Computed values

Calculations on one NH3 molecule in amorphous SiO2 (densified) (at one cell's bottleneck, in a ring of 8 Si and 8 O atoms, centred 1.74 Å from the nearest atom of the undisturbed glass, closest contact H to O 1.82 Å) with PBE0-D3(BJ) on r2SCAN+rVV10 geometries (remark: not checked against measurements; the glass is a bond-switching model; one of the path's saddles is unconfirmed, so the barrier may be too low; a lower path may be missing) yield a permeation activation energy EP (maximum along the most favorable pathway through the glass, measured from the free gas) of 0.95 eV and a diffusion activation energy ED (maximum along the most favourable pathway through the glass, measured from the most stable site) of 1.55 eV.
With r2SCAN on r2SCAN+rVV10 geometries, we obtain for F on the O sublattice at the 180° domain boundary on (100) in polar orthorhombic Hf0.5Zr0.5O2 (Pca2_1, No. 29) (with the tetragonal pattern reversed and the polar layers in register, cations ordered in planes that alternate along c, charge +1, defect at (0.25, 0.75, 0.25) of the non-polar parent's cell, 3-fold O site, one defect per 51 Å² of wall) (remark: not checked against measurements; uncorrected for its images' field, which can attract the wall) a domain-wall binding energy of the defect (positive = bound) of 0.305 eV and a defect energy offset between the two domains, magnitude of 0.005 eV.
Calculations on Zr at the coincidence-site interface formed by joining Cu(111) to Ru(0001) (one solute atom per 0.72 nm², matched at 13:12 surface cells, rotated by 16.1°, Ru strained by -2.7% and -2.7%) with DFT (PBEsol) (remark: not checked against measurements; an idealized interface, with no sites tried inside the Ru) yield an E_seg at the most favorable segregation site, relative to a substitutional site in bulk Cu (negative if bound) of -1.09 eV.
Calculations on the reaction Si-H* + RuO4 → Si-(RuO4·H)* on Si(100)-(2×1), with one H on each dimer atom (1.18 nm² cell) with r2SCAN+rVV10 yield a dTS(H–O) of the bond formed in the reaction of 1.94 angstrom, a dTS(O–Si) of the bond formed in the reaction of 2.24 angstrom, a Si–H separation at the saddle point for the bond that breaks of 1.52 angstrom and a lower bound on ν_imag of the transition state of 118 cm⁻¹.
Calculations on the removal of NH2 from gaseous SiH2(NH2) to leave SiH2 with r2SCAN-D4//ωB97X-D3(BJ) (remark: not checked against measurements) yield an energy required to break the bond at T = 0 K of 3.64 eV.
Calculations on nitrogen vacancy (V_N) close to the interface between amorphous Al2O3 and amorphous Si3N4 (0.2 Å into the amorphous Si3N4 from interface 2, at a site bonded to 2 Al + 2 Si, Fermi level at the VBM of amorphous Si3N4, against N2 molecules) with hybrid DFT (HSE06) (remark: one site in one model; not checked against measurements) yield a formation energy (q = +1) of 2.23 eV, a formation energy (q = 0) of 3.88 eV and a formation energy (q = -1) of 6.10 eV.
With hybrid DFT (HSE06), we obtain for Cd at the Hf position (CdHf) in baddeleyite-type HfO2 (net spin 2 μB at charge +2 and 1 μB at charge +1) (remark: the same atoms are lower as another defect; the host also self-traps holes; such energies were too low in their lab check) a vertical optical transition energy for hole ionization at q = +2 of 1.34 eV.
Calculations on the surface reaction SiF2CH3(a) → CH3(a) + SiF2(a) over Ni-terminated Ni2Si(100) (δ phase, axes b < a < c) with harmonic transition-state theory on r2SCAN+rVV10//rev-vdW-DF2 (remark: the same calculation in rev-vdW-DF2 missed its lab check on barriers; no saddle was found on the path) yield a log10 of the forward rate coefficient in s⁻¹ at 200 °C of 7.4, a log10 of the forward rate coefficient in s⁻¹ at 300 °C of 8.6, a log10 of the forward rate coefficient in s⁻¹ at 400 °C of 9.5 and a log10 of the reverse rate coefficient in s⁻¹ per surface site at 300 °C, for unit coverages of the reacting species of 11.3.
With RPBE//rev-vdW-DF2, we obtain for the surface reaction Al(N(CH3)2)3(ads) + TiCl4(ads) → Al(N(CH3)2)3Cl(ads) + TiCl3(ads) on Al-terminated γ-TiAl(110) (remark: this method puts whole depositions too far uphill; may include the slab's own magnetism) a reaction energy E_rxn, non-interacting separate adsorbates of 0.36 eV.
Calculations on an O atom (neighbours Ga at 1.92 Å (which has 5 O), In at 2.05 Å (5 O), In at 2.12 Å (6 O)) in amorphous In-Ga-Zn oxide (In:Ga:Zn = 2:2:1) (defect-free, quenched sample 4) with LAK ΔSCF on r2SCAN geometries (remark: not checked against measurements; a learned potential made the glass) yield an O 1s binding energy relative to the average for oxygen in the defect-free film of -0.56 eV.
With one-shot HSE06 on r2SCAN+rVV10 orbitals and geometries, we obtain for a freestanding (-111)-oriented monoclinic Hf0.5Zr0.5O2 (P21/c) thin film with a thickness of 6 cation layers (Hf and Zr in alternate planes, bare, doped with 1 Sr for Hf and 1 O vacancy per 44 Å² cell, dopants in the second cation layer) (remark: not checked against measurements; includes a move of the O vacancy to the surface; the k-mesh can miss a band edge) an ionisation energy I for the face near the dopant sites of 6.95 eV, an ionization potential on the side away from the dopants of 7.58 eV, an electron affinity of the surface near the dopants of 2.05 eV, a χ (surface far from the dopants) of 2.69 eV and a theoretical energy band gap (counting any surface states) of 4.90 eV.
Calculations on the second transition state in the aqueous cleavage of the Al-Sb bond of Al(OH)2(H2O)-SbH2 (a cluster model of AlSb) by HCl (3 further explicit waters, etchant at 1 mol/L, its parts already together, a path on which the metal first binds the new group; at this point: Al-Sb breaks) with ωB97M-V/SMD//B3LYP-D4 yield an Al–Sb(leaving group) Wiberg bond index of 0.22, an IAO atomic charge at the Al centre of 1.35 e and a partial charge on the leaving antimony from intrinsic atomic orbital analysis of -0.49 e.